- RuAl (space group Pm-3m), P trapped at a vacancy of Ru, P next to 7 Ru and 4 Al, one Al atom moved from its own site to a site of Ru: r²SCAN nearest P–Ru separation 2.32 Å, nearest P–Al separation 2.80 Å, distance from P to the nearest ideal Al lattice site (vacant) 0.24 Å